Calculated properties

Cl8 Ge2 Ti1 in C2/m, monoclinic
functional: r2SCAN+rVV10
remark: doubtful
effective mass of electrons: 1.21 mₑ

Mg3STe2 in Imm2
functional: r2SCAN meta-GGA
effective mass of electrons: 0.23 mₑ

Lu1 O7 Sc1 Si2 in C2, monoclinic
functional: vdW-DF-C09
effective mass of electrons: 1.98 mₑ

As1 Br3 Mg3 in Pm, monoclinic
functional: r2SCAN meta-GGA
effective mass of electrons: 0.28 mₑ

Sr3WO6 in C2/m
functional: DFT (PBEsol)
effective mass of electrons: 0.93 mₑ

Cs1 Hg1 Na1 Se2 in I-4m2, tetragonal
functional: MS1
effective mass of electrons: 0.18 mₑ

cubic perovskite CsHgF$_3$, -3.6% equibiaxial strain in (111), other strain components zero
functional: DFT-LDA
effective mass of electrons: 0.33 mₑ

P2 Se1 in P2$_1$/m, monoclinic
functional: r2SCAN+D3(BJ)
effective mass of electrons: 0.22 mₑ

Al2 Ga1 N4 Sc1 in P-42m, tetragonal
functional: TASK
effective mass of electrons: 0.49 mₑ

SrBi2S4 in Cmcm
functional: r2SCAN meta-GGA
effective mass of electrons: 0.25 mₑ

BaSiSe3 in C2/m
functional: DFT-LDA
remark: doubtful
effective mass of electrons: 0.68 mₑ

Al2CS in P-4m2
functional: DFT (PBEsol)
effective mass of electrons: 0.26 mₑ

Mg1 O6 Pt2 Zn1 in R3, rhombohedral
functional: r2SCAN meta-GGA
effective mass of electrons: 1.32 mₑ

Br4 Cs1 Cu2 Li1 in I222, orthorhombic
functional: vdW-DF3-opt1
effective mass of electrons: 0.52 mₑ

Na1 S1 Tl1 in P3m1, trigonal
functional: WC
effective mass of electrons: 0.22 mₑ

Al2 As5 B2 In1 in Cm, monoclinic
functional: DFT (PBEsol)
remark: doubtful: the gap is so narrow that the bands may be inverted
effective mass of electrons: 0.28 mₑ